DFT results

1. Ga6PN5 (space group P31m, trigonal): PET-OMAD-S (machine-learned potential) elastic constant C44 73.47 GPa, Poisson's ratio (Hill average) 0.258, Vickers hardness (empirical estimate) 13.53 GPa, longitudinal speed of sound in a polycrystal 6.939 km/s, transverse speed of sound in a polycrystal 3.962 km/s, elastic Debye temperature 563.5 K
2. Nb5VN6 (space group P-6m2, hexagonal): PET-OMat-S (machine-learned potential) elastic constant C44 135.7 GPa, Poisson's ratio (Hill average) 0.287, longitudinal speed of sound in a polycrystal 8.195 km/s, transverse speed of sound in a polycrystal 4.482 km/s, elastic Debye temperature 677.8 K
3. Ge5Si7 (space group P3m1, trigonal): PET-OMAD-S (machine-learned potential) elastic constant C44 39.17 GPa, Poisson's ratio (Hill average) 0.254, Vickers hardness (empirical estimate) 6.943 GPa, longitudinal speed of sound in a polycrystal 6.156 km/s, transverse speed of sound in a polycrystal 3.535 km/s, elastic Debye temperature 423.4 K
4. Ta2Hf4CN5 (space group P-3m1, trigonal): PET-OMAD-S (machine-learned potential) elastic constant C44 127.1 GPa, Poisson's ratio (Hill average) 0.263, longitudinal speed of sound in a polycrystal 5.640 km/s, transverse speed of sound in a polycrystal 3.197 km/s, elastic Debye temperature 473.5 K
5. CdMnSeTe (space group P3m1, trigonal): PET-OMat-S (machine-learned potential) elastic constant C44 2.65 GPa, Poisson's ratio (Hill average) 0.430
6. ordered In0.5Ga0.5Sb (space group P3m1, trigonal), on the lattice of InAlSb2: DFT-PBEsol elastic constant C44 19.75 GPa, Poisson's ratio (Hill average) 0.271, longitudinal speed of sound in a polycrystal 3.691 km/s, transverse speed of sound in a polycrystal 2.070 km/s, elastic Debye temperature 216.4 K
7. NbW4HfC6 (space group P3m1, trigonal): PET-MAD-S 1.6 (machine-learned potential) elastic constant C44 175.5 GPa, Poisson's ratio (Hill average) 0.296, longitudinal speed of sound in a polycrystal 5.850 km/s, transverse speed of sound in a polycrystal 3.149 km/s, elastic Debye temperature 473.0 K
8. Ag3NaCl4 (space group P-43m, cubic): GFN1-xTB (tight binding) elastic constant C44 4.37 GPa
9. PtCuAg (space group P3m1, trigonal): EAM (force field) elastic constant C44 40.36 GPa, Poisson's ratio (Hill average) 0.346, longitudinal speed of sound in a polycrystal 3.903 km/s, transverse speed of sound in a polycrystal 1.895 km/s, elastic Debye temperature 260.7 K
10. BAl3P2As2 (space group P3m1, trigonal): PET-OMAD-S (machine-learned potential) elastic constant C44 37.39 GPa, Poisson's ratio (Hill average) 0.278, Vickers hardness (empirical estimate) 6.636 GPa, longitudinal speed of sound in a polycrystal 6.632 km/s, transverse speed of sound in a polycrystal 3.675 km/s, elastic Debye temperature 453.9 K
11. Sn4SeSTe2 (space group P4/mmm, tetragonal): PET-OMat-S (machine-learned potential) elastic constant C44 10.38 GPa, Poisson's ratio (Hill average) 0.313, longitudinal speed of sound in a polycrystal 3.670 km/s, transverse speed of sound in a polycrystal 1.916 km/s, elastic Debye temperature 205.7 K
12. Ga3P2As (space group I-4m2, tetragonal), on the lattice of In3P2As: MACE-MPA-0 (machine-learned potential) elastic constant C44 33.16 GPa, Poisson's ratio (Hill average) -0.022, longitudinal speed of sound in a polycrystal 4.003 km/s, transverse speed of sound in a polycrystal 2.861 km/s, elastic Debye temperature 305.0 K
13. wurtzite indium monoantimonide: DFT-PBEsol elastic constant C44 16.62 GPa, Poisson's ratio (Hill average) 0.296, Vickers hardness (empirical estimate) 3.052 GPa, longitudinal speed of sound in a polycrystal 3.508 km/s, transverse speed of sound in a polycrystal 1.888 km/s, elastic Debye temperature 192.5 K; vs experiment: InSb (F-43m): longitudinal speed of sound = 3.7 km/s, transverse speed of sound = 1.91 km/s (293 K), Debye temperature = 200 K (calorimetric, limit at 0 K); InSb (sphalerite, F-43m): Poisson's ratio = 0.27; InSb (zincblende, F-43m): Knoop hardness = 223 kgf/mm² (300 K)
14. GaInBi2O6 (space group P-6m2, hexagonal): MACE-MPA-0 (machine-learned potential) elastic constant C44 69.72 GPa
15. AlGa2NSb2 (space group I-4m2, tetragonal): PET-MAD-S 1.6 (machine-learned potential) elastic constant C44 34.91 GPa
16. CdSn2S3 (space group P-3m1, trigonal): SevenNet-l3i5 (machine-learned potential) elastic constant C44 20.62 GPa